When As on Si's site next to interstitial N in 4H-SiC (space group P63mc) (4H polytype, charge 0, C1 symmetry, local vibrational mode: the highest of 2, an asymmetric C-N-Si stretch) is calculated with r2SCAN, the Δω_harm (¹⁴N → ¹⁵N at the defect N) is -28.0 cm-1 and the ¹²C→¹³C isotope shift of the harmonic frequency for one C atom 1.42 Å from the defect's N is -14.2 cm-1.
When the reaction CH3CH(CH3)NCHCH3* → CH3CH(CH3)NCCH3* + H* on Ni/Si-terminated NiSi(010) (axes b < a < c) is calculated with harmonic transition-state theory on r2SCAN+rVV10//rev-vdW-DF2 (remark: the same calculation in rev-vdW-DF2 missed its lab check on barriers), the log10(k_f/s⁻¹) at 200 °C is 6.7, the log10(k_f/s⁻¹) at 300 °C is 7.9, the log10(k_f/s⁻¹) at 400 °C is 8.7, the log10 of the reverse rate coefficient in s⁻¹ per surface site at 300 °C, for unit coverages of the reacting species is 5.7 and the log10 of the reactive sticking probability at 300 °C is 0.0.
When the O self-interstitial (O_i) in monoclinic zirconia (total magnetic moment 1 μB for q = +1 and 0 μB for q = 0) is calculated with r2SCAN (remark: one charge is never the lowest (negative U); such energies were too low in their lab check), the classical (Franck-Condon) emission energy for radiative electron capture at charge +1 is 2.23 eV.
When a kink in a densely packed, square-faceted step of type A on the (111) facet of iridium (Ir) (space group Fm-3m, no. 225) (using the kinked (15 13 23) surface without reconstruction, kink separation 12.2 Å, terraces of width 8.9 Å) is calculated with r2SCAN+rVV10 on rescaled PBEsol geometries (remark: this method missed its lab check; not converged with the slab's thickness or the k-mesh), the kink energy is 267 meV, the average distance between independent, thermally generated kinks as estimated at 25 °C is 4400 nm, the average distance between independent, thermally generated kinks as estimated at 200 °C is 95 nm and the average distance between independent, thermally generated kinks as estimated at 400 °C is 14 nm.
We ran r2SCAN on Al on Hf's site next to Ga on Hf's site in HfZrO4 (space group Pc) (polar orthorhombic phase, Hf and Zr in alternate (001) planes, charge -2) (remark: such values missed their lab check, which had only other elements) and found that its Zr 3d XPS binding energy shift from the pristine host (initial-state approximation, one atom 2.8 Å away from the defect center) is -0.32 eV, its Zr 3d XPS binding energy shift from the pristine host (initial-state approximation, one atom 3.3 Å away from the defect center) is -0.61 eV, its Hf 4f XPS binding energy shift from the pristine host (initial-state approximation, one atom 4.3 Å away from the defect center) is -0.57 eV and its Zr 3d XPS binding energy shift from the pristine host (initial-state approximation, one atom 5.3 Å away from the defect center) is -0.52 eV.
We ran HSE06-D3(BJ)//r2SCAN+rVV10 on the etch reaction TiO2(s) + 4 CF3COOH(g) → Ti(CF3COO)4(g) + 2 H2O(g) of bulk TiO2 (space group I41/amd) (remark: only r2SCAN+rVV10 has a lab check's verdict; the last uptake includes an O atom's return to its site) and found that its ΔE_rxn per atom removed (overall reaction) is 1.36 eV.
We ran r2SCAN-D4/SMD//B3LYP-D4 on the reaction SiF3-OZr(OH)3 + HF (aqueous Si–O cleavage, Zr silicate cluster model) (explicit solvation by 3 further H2O, 1 mol dm⁻³ etchant, by an associative mechanism) (remark: this method missed its lab check; includes the metal's uptake of water; the metal may hold too few waters; forms with a further bridge, which can be much lower, were left out) and found that its reactant-complex free energy at 25 °C, referenced to the free reactants is -47.2 kJ mol⁻¹, its G(TS1) − G(separated reactants) for Si–F formation at 25 °C is -34.5 kJ mol⁻¹, its ΔG of the first intermediate (adduct) vs. separated reactants at 25 °C is -55.2 kJ mol⁻¹, its ΔG(TS2, 2 H transfers) vs. separated reactants at 25 °C is -22.1 kJ mol⁻¹, its Gibbs free energy of the second intermediate (adduct) relative to the separated reactants at 25 °C is -39.6 kJ mol⁻¹ and its G_rel of the 3rd TS (Si-O bond-forming step, T = 25 °C, zero at separated reactants) is -25.7 kJ mol⁻¹.
When missing O atom with 2 H atoms added, near the boundary of amorphous ZrO2 on amorphous Al2O3 (at a depth of 0.1 Å in amorphous Al2O3 from interface 1) is calculated with HSE06 (remark: one site in one model), the net spin magnetic moment in charge state -2 is 0.00 μB.
When a N interstitial (N_i) in cubic zinc sulfide is calculated with r2SCAN with HSE06 band edges (remark: a lower state may be missing; the host's gap may be too narrow), the E(+/0) - E_VBM is 1.20 eV, the E_CBM - E(+/0) is 2.17 eV, the E(0/−) - E_VBM is 2.38 eV and the E_CBM - E(0/−) is 1.00 eV.
When a C atom (bonded to 2 H, N and C; one of 6 alike) of intact adsorbed Ta(NtBu)(NEt2)3 on clean (0001) surface of β-Si3N4 (adsorbate coverage of 0.67 per nm²) is calculated with HSE06 ΔSCF on r2SCAN+rVV10 geometries (remark: not checked against measurements; the surface is metastable, as it has a lower form), the core-level C 1s binding-energy shift (relative to C bonded to 2 H, N and C in gaseous Ta(NtBu)(NEt2)3, a mean over 6 such atoms) is 0.84 eV.
We ran HSE06 on a defect pair of a Zn-for-Sn substitution and a Sb-for-Sn substitution (Zn_Sn–Sb_Sn) in rutile tin dioxide (charge +1, spin 1, about C1 symmetry, nucleus: Sn with 6 O at 2.02 to 2.17 Å, 4.92 Å from the atom with the most spin) (remark: the isotropic part lacks core polarization) and found that its A(¹¹⁹Sn) principal value (smallest in magnitude) is 71.7 MHz, its ¹¹⁹Sn HFC tensor principal value (second largest in magnitude) is 74.5 MHz and its principal ¹¹⁹Sn hyperfine coupling constant of largest magnitude is 82.6 MHz.
We ran r2SCAN on Re on Ti's site in cubic SrTiO3 (space group Pm-3m) (remark: the spin is unsure) and found that its no. of unpaired e⁻ (charge +3) is 0.0, its no. of unpaired e⁻ (charge +2) is 1, its no. of unpaired e⁻ (charge +1) is 2, its no. of unpaired e⁻ (charge 0) is 3, its no. of unpaired e⁻ (charge -3) is 0.0 and its m_loc(Re), q = +2, PAW-sphere projection is 0.69 μB.
We ran r2SCAN on one additional H atom incorporated in an amorphous Ti42C17N41 matrix (in one cell, at the highest saddle of the easiest endless path, with nearby atoms C 1.11, Ti 1.81, C 1.85 Å away) (remark: a learned potential made the glass) and found that its Bader atomic charge q(H) is -0.08 e, its estimated partial volume per H atom is 8.2 Å³ and its largest displacement magnitude among host atoms (on C) is 0.34 angstrom.
We ran r2SCAN+rVV10 on (10-10) cleavage of zirconium disulfide (ZrS2) (space group P-3m1, no. 164) (1T, interplanar spacing at the cut 1.06 Å, S outermost on both halves) (remark: not checked against measurements) and found that its relaxed work of separation W_sep in the 1×1 surface cell (both surfaces combined) is 1.586 J/m^2, its rigid W_sep (both faces together, unrelaxed) is 2.15 J/m^2, its critical cleavage stress σ_c for rigid separation is 14.6 GPa, its critical opening δ_c at peak cohesive stress is 0.53 angstrom and its unrelaxed cleavage energy per broken bond is 1.44 eV.
We ran r2SCAN on an O atom (bonded to 1 In, 1 Ga and 2 Zn; 2.84 Å from the defect) at an O vacancy holding one H (charge +1; as H on metal; the missing O was bonded to 3 In and 1 Zn; nearest metals In at 2.0 Å, Zn at 2.0 Å, In at 2.3 Å, In at 2.4 Å and Ga at 3.2 Å) in non-crystalline In–Ga–Zn oxide with [In]:[Ga]:[Zn] = 2:1:1 (remark: such values missed their lab check; a learned potential made the glass) and found that its NQCC C_Q for ¹⁷O is 4.10 MHz and its η_Q is 0.46.
We ran LAK on r2SCAN geometries on an O atom (bonded to 3 In; 2.71 Å from the defect) at interstitial H (charge -1; as H on metal; nearest metals Ga at 1.6 Å, In at 2.8 Å, In at 3.1 Å, In at 3.3 Å and Ga at 3.3 Å) in non-crystalline In–Ga–Zn oxide with [In]:[Ga]:[Zn] = 4:1:1 (remark: such values missed their lab check; a learned potential made the glass; usually not the lowest form at this charge) and found that its NQCC C_Q for ¹⁷O is 5.27 MHz.
When a Si atom (bonded to 4 O at 1.58 to 1.80 Å; 3.1 Å from the defect's centre; 3.8 Å into the amorphous SiO2 from the interface) at an O vacancy (charge +2; 2.0 Å into the amorphous SiO2 from the interface) in a stack of m-phase HfO2(001) on an amorphous SiO2 layer is calculated with HSE06 (remark: one small model of the interface; atoms move off their sites), the ground-state intrinsic atomic orbital (IAO) charge on the silicon atom is 1.84 e.
When He trapped at a vacancy of Co in CoSi (space group P213) (He next to 7 Si and 6 Co) is calculated with r2SCAN (remark: rough, from a coarse k-mesh), the V_rel is 1.1 Å³.
When O trapped at a vacancy of C in V2AlC (space group P63/mmc) is calculated with RPBE on rescaled r2SCAN geometries (remark: not checked against measurements), the log₁₀ c_v for 50% O trapping at 100 °C (c_v in vacancies per host atom) is -16.2, the log₁₀ c_v for 50% O trapping at 400 °C (c_v in vacancies per host atom) is -9.2 and the log₁₀ c_v for 50% O trapping at 800 °C (c_v in vacancies per host atom) is -6.0.
We ran RPBE ΔSCF on r2SCAN+rVV10 geometries on a C atom (bonded to H and 2 C, and to 3 Mo of the surface; one of 2 alike) of intact adsorbed NiCp2 on clean Mo(110) (adsorbate coverage of 0.89 per nm²) (remark: not checked against measurements; partly dissociated, with a bond stretched by over 18%; at best metastable, as a reacted form is lower) and found that its E_B(C 1s) + Φ(adsorbate-free surface) − E_B(C 1s of C bonded to 4 H in gas-phase CH4) is -1.91 eV.
When the reaction H(g) → H(surface) on H-covered GaN(10-10) at a coverage of 4.1 H atoms/nm², starting from the clean surface (0.99 nm² supercell) is calculated with r2SCAN+rVV10 (remark: not checked against measurements), the mean differential reaction energy over the range from zero to this coverage is -3.35 eV.
We ran r2SCAN+rVV10 on an O atom (in O2; bonded to O, and to Ge of the surface; one of 2 alike) of reacted O3 (split into O (on Ge) and O2 (on Ge)) on Ge(100)-(2×1) with every dimer capped by one OH and one H, the OH groups aligned on one side of the row (adsorbate coverage of 0.78 per nm²) (remark: other products may be lower) and found that its d_O-O is 1.48 angstrom, its length of the O-Ge bond to the substrate is 1.81 angstrom and its z coordinate relative to the highest non-hydrogen atom of the slab without adsorbate is -0.2 angstrom.
When a surface N atom (bonded to 3 Al, and to Si of the adsorbate; 0.2 Å above the adsorbate-free surface's top heavy atom) beside reacted SiH2I2 (split into H2ISi (on Al and N) and I (on Al)) on bare, unpassivated (10-10) AlN (adsorbate coverage of 1.08 per nm²) is calculated with HSE06 ΔSCF on r2SCAN+rVV10 geometries (remark: its lab check passed, but had no case like this; other products may be lower), the BE(N 1s) relative to E_vac of the surface prior to adsorption (single-line experimental calibration) is 402.37 eV and the N 1s core-level shift with respect to the substrate line is 1.25 eV.
We ran harmonic transition-state theory on rev-vdW-DF2 on the reaction AlH(iPr-amd)* → AlH* + iPr-amd* on Al/Cu-terminated η2-CuAl(001) (axes b < c < a) (iPr-amd: N,N'-diisopropylacetamidinate) (remark: this method missed its lab check on barriers; the barrier may be far too high, as the path may not begin at the reactant's lowest pose) and found that its log10(k_f/s⁻¹) at 200 °C is 3.9, its log10(k_f/s⁻¹) at 300 °C is 5.7, its log10(k_f/s⁻¹) at 400 °C is 7.0 and its log10 of the reverse rate coefficient in s⁻¹ per surface site at 300 °C, for unit coverages of the reacting species is 5.0.